With r2SCAN on HSE06 geometries, we obtain for vanadium on the In site in bixbyite diindium trioxide (charge +1, spin 1/2, on the In site with 6 O at a mean 2.19 Å, about C2 symmetry, nucleus: V with 6 O at 1.88 to 2.19 Å, part of the defect and with the most spin) (remark: not checked against measurements) a quadrupole coupling constant e²qQ/h for ⁵¹V of -4.20 MHz.

With HSE06, we obtain for Mg on Ga's site next to Zn on Ga's site in beta-Ga2O3 (C2/m) (charge -1, spin 1/2, on the Ga site with 4 O at a mean 1.84 Å and the Ga site with 6 O at a mean 2.00 Å, about C1 symmetry, nucleus: O with 1 Ga at 1.88 Å, 1 Zn at 1.99 Å and 1 Mg at 2.07 Å, with the most spin) a ¹⁷O HFC principal value A<sub>ii</sub> (lowest in magnitude) of 63.8 MHz, an oxygen-17 hyperfine interaction tensor eigenvalue with the middle absolute value of 65.1 MHz, a ¹⁷O A-tensor eigenvalue of largest magnitude of -305 MHz and a core-polarization contribution to the ¹⁷O isotropic hyperfine coupling constant of 105 MHz.